DFT results

formula & space group & functional & maximum integrated spin magnetization within an atomic sphere [Bohr magnetons] \\
\hline
Ba1 Bi1 Cu1 La1 O5 & P4mm & r2SCAN+U & 0.59 \\
CsLiMnS2 (cesium lithium manganese sulfide) & I-4m2 & r2SCAN & 4.10 \\